Computed values

| Compound | Space group | System | Functional | Remark | Result | experiment |
|---|---|---|---|---|---|---|
| Hf2WC3 | Immm | - | DFT (r2SCAN) | - | shear modulus of elasticity 212 GPa; Young's modulus 512 GPa | - |
| Al3Ga2InAs6 | P31m | - | hybrid DFT (HSE06) | - | computed Eg (direct) 1.60 eV; computed fundamental gap including spin–orbit effects 1.49 eV | - |
| alpha-W2C | P-3m1 | - | DFT (r2SCAN) | - | net magnetic moment μ 0.00 μB/atom | - |
| Mn3HgO7 | P-1 | (0 0 1) face | the study of adsorption in HSE06+D4 (starting from r²SCAN's structures) | - | HSE06-D4 adsorption energy of H2O -0.99 eV; HSE06-D4 adsorption energy of NH3 -1.52 eV; ΔEad(H2O) − ΔEad(NH3) from D4-corrected HSE06 0.53 eV | - |
| Pt4ZnSn7 | P-43m | - | BEEF-vdW | - | formation enthalpy -0.40 eV atom⁻¹ | - |
| In2Na2K8OS7 | P1 | - | r²SCAN+rVV10 | - | shear modulus of elasticity 10 GPa; Young's modulus 26 GPa | - |
| Al7CuZr4 | P-3m1 | (10-10) face | DFT (r2SCAN) | - | workfunction 3.82 eV | - |
| Pd6YLa | P4/mmm | (2 1 1) face | DFT (r2SCAN) | - | specific surface energy 1.50 J/m² | - |
| Mn2LuSiN | Cmcm | - | DFT (r2SCAN) | - | net magnetic moment μ 0.00 μB/atom | - |
| TmNdO2Te | I4mm | - | DFT (r2SCAN) | - | formation enthalpy -3.23 eV atom⁻¹ | - |
| RhRuY2 | Fm-3m | (1 1 1) face | DFT (r2SCAN) | - | workfunction 3.42 eV | - |
| AlCoGe2Te6 | R3 | - | r²SCAN+rVV10 | - | cell volume per atom 27.6 Å³/atom | - |
| Cd(OH)Br | P-3m1 | - | DFT (r2SCAN) | - | calculated density 5.06 g/cc; energy relative to the most stable decomposition products 90 meV per atom; cohesive energy Ec 2.97 eV atom⁻¹ | - |
| orthorhombic PtSi | Pnma | (1 1 0) face | DFT (r2SCAN) | - | workfunction 4.81 eV | PtSi (Pnma): work function = 5.4 eV (300 K) |
| AuK2RbO | I212121 | - | DFT (r2SCAN) | - | formation enthalpy -0.80 eV atom⁻¹ | - |
| Re3Mo4W4Si22 | Cm | - | DFT (r2SCAN) | - | shear modulus of elasticity 182 GPa; Young's modulus 432 GPa | - |
| LiSc12N6H11F30 | P1 | - | DFT (r2SCAN) | - | computed bandgap energy 3.80 eV | - |
| V2Cr2AlLiO8 | Cmc21 | - | r²SCAN+U | - | cell volume per atom 9.8 Å³/atom | - |
| Fe5Co4 | I4/mmm | dilute Cu solute | DFT (r2SCAN) | - | ΔH_sol(Cu) 0.67 eV; solution energy of Cu referenced to its chemical potential at saturation 0.67 eV; volume change per Cu solute atom -1.3 Å^3; solution enthalpy difference (at saturation minus from the element) 0.00 eV | - |
| PdRhFe2 | P4mm | - | DFT (r2SCAN) | - | computed bandgap energy 0.00 eV | - |
| PtSnI6 | R-3 | (11-23) surface | r²SCAN+rVV10 | may be polar | specific surface energy 0.28 J/m² | - |
| Sc4Co7Ge | P-3m1 | - | DFT (r2SCAN) | - | bulk modulus 135 GPa | - |
| Zr6CsSi6Te4Se2I | Cmcm | - | r²SCAN+rVV10 | - | formation enthalpy -1.08 eV atom⁻¹ | - |
| Al2MgSi10O24 | P1 | - | hybrid DFT (HSE06) | - | computed bandgap energy 5.99 eV | - |
| Mg5Te4Se | R3m | - | HSE06+D3 | - | formation enthalpy -1.09 eV atom⁻¹ | - |
| KNbSe2 | P63/mmc | - | G₀W₀@r²SCAN (with r²SCAN's spin-orbit coupling added) | - | computed min. direct gap (G0W0, incl. SOC) 1.39 eV; computed energy of the minimum direct gap above Eg in G₀W₀ with SO coupling 0.23 eV | - |
| Cu2Ce9O20 | I41/a | - | r²SCAN+U | - | formation enthalpy -3.39 eV atom⁻¹ | - |
| moissanite-6H (SiC) | - | (11-20) face | r²SCAN+rVV10 | - | specific surface energy 3.32 J/m² | SiC (hexagonal, P63mc): mean surface energy = 3 J/m² |
| Li2SrGeO4 | I-42m | - | DFT (r2SCAN) | - | shear modulus of elasticity 51 GPa; Young's modulus 129 GPa | - |
| ordered Mg0.5Cd0.5Se | I-42d | - | r²SCAN+rVV10 | - | bulk modulus 52 GPa | - |
| ThHf2S6 | P-31m | - | DD-RSH-CAM with spin-orbit coupling | - | computed bandgap energy 2.82 eV | - |
| Zn4NiS5 | I-4 | (210) surface | DFT (r2SCAN) | - | r2SCAN molecular adsorption energy of H2 -0.07 eV | - |